Crystal  Symmetry  System  Theory  Remark  Result
Ga1 In1 O4 Zn1  R3m  vanadium-for-zinc substitution, ordered model, q = +3  DFT-HSE06  its small supercell probably lowers the symmetry  V self-force constant along the softest principal axis 35.6 eV/Å²; on-site IFC of V (intermediate axis) 51.7 eV/Å²; on-site spring constant k_max of vanadium in the direction of greatest stiffness 52.0 eV/Å²
diamond cubic Si  Fd-3m  Ga on Si's site next to interstitial H, in its lowest form at each charge  DD-r²SCAN  -  defect relaxation volume for q = 0 11.3 Å^3; biaxial strain coefficient of the defect formation energy ((001) plane, tensile positive), lowest value over all orientations, charge state 0 -91 meV/%; biaxial strain coefficient of the defect formation energy ((001) plane, tensile positive), highest value over all orientations, charge state 0 -84 meV/%; strain sensitivity of the defect formation energy under [110] uniaxial tensile stress, signed minimum over orientations (q = 0) -55 meV/%; rate of change of the formation energy with uniaxial-stress tensile strain along [110], q = 0, highest value over orientations -31 meV/%
Ru(0001) (clean surface)  -  reaction C4H9S* + H2O → BuSH + OH* at a full inhibitor layer of butanethiol (bound by BuSH → C4H9S* + ½ H2; 5.7 per nm²), surface cell area 1.57 nm²  RPBE//r²SCAN+rVV10  r2SCAN+rVV10 missed its lab check on layers' densities and losses  ΔE, separated reactants → adsorbed products 1.74 eV; reaction energy including product desorption, relative to the separated reactants 0.39 eV; ΔE_rxn (separated reactants → separated products, surface annealed) 0.05 eV; desorption energy of the gaseous by-product -1.34 eV
CaMgSi2O6 with an amorphous structure  -  reaction Si-O + H2O → Si-OH + H-O of one molecule with one Si-O bond, scission of one typical 1.59 Å bond, first shell of attacked Si: 4 O, of departing O: 1 Si + 2 Ca, O-centered angles involving this bond 129° and 130°  transition-state theory on r²SCAN+rVV10  not checked against measurements; a learned potential made the glass; other bonds change too; the search is unsure in glasses with a metal; the highest of 2 saddles; includes the molecule's move from another atom, where it may react more easily; the attacked bond doesn't fully break; a higher saddle may lie on the way; no tunnelling or back reaction  common logarithm of the rate constant in s⁻¹ at T = 400 °C, given a molecule neighboring the bond 0.6; common logarithm of the rate constant in s⁻¹ at T = 900 °C, given a molecule neighboring the bond 6.2
NiCl2 (bulk)  R-3m  etch reaction NiCl2(s) + HNMe2(g) → NiCl(NMe2)(g) + HCl(g)  ωB97M-V//r²SCAN+rVV10  only r2SCAN+rVV10 has a lab check's verdict  net reaction energy per atom removed 3.47 eV
Mo(CO)3 adsorbed on the Mo (110) facet  -  -  rev-vdW-DF2  this method missed its lab check  formation energy taking Mo(s), CH4(g), H2O(g) and H2(g) as the reference states 2.40 eV
anatase cell of 8 TiO2 units with 4 Al and 4 Sb occupying Ti positions  -  lowest-energy configuration found, relaxed to zero stress, space group P2/c, parent anatase axes with a ≤ b  PBEsol on r²SCAN+rVV10 geometries  not checked against measurements  average aluminum Born charge along a 3.42 e; average Al Born charge Z* parallel to b 3.42 e; average Born effective charge of Al along the c axis 3.03 e; average antimony Born charge along a 4.29 e; average Sb Born charge Z* parallel to b 4.29 e; average Born effective charge of Sb along the c axis 4.74 e
bare C54-TiSi2(001)  -  surface Si atom (bonded to 3 Si and 4 Ti, and to Al of the adsorbate; 0.4 Å below the adsorbate-free surface's top heavy atom) beside intact adsorbed AlCl3, coverage 0.64 per nm²  r²SCAN on r²SCAN+rVV10 geometries  the thin slab distorts; the surface is metastable, as it has a lower form; at best metastable, as a reacted form is lower; a bond of the surface opens  ground-state q_Bader(Si) -0.94 e; atoms-in-molecules (AIM) charge on Si with the core vacancy present and its charge counted -1.73 e